First-principles data

aluminum silicon magnesium oxide glass (Si/(Al+Si+Mg) = 0.36, Mg/(Al+Si+Mg) = 0.07) by r2SCAN+rVV10 (remark: a learned potential made the glass) => mass per unit volume 2.802 g/cm3, elastic modulus (E) 110 GPa, mean coordination of the cations 4.32, avg. bond length 1.761 Å, formation energy E_f -3.08 eV/atom
lanthanum zirconium silicon oxide glass (Zr/(La+Zr+Si) = 0.39, Si/(La+Zr+Si) = 0.07) by r2SCAN+rVV10 (remark: a learned potential made the glass) => mass per unit volume 5.695 g/cm3, elastic modulus (E) 98.3 GPa, mean coordination of the cations 6.41, avg. bond length 2.310 Å, formation energy E_f -3.67 eV/atom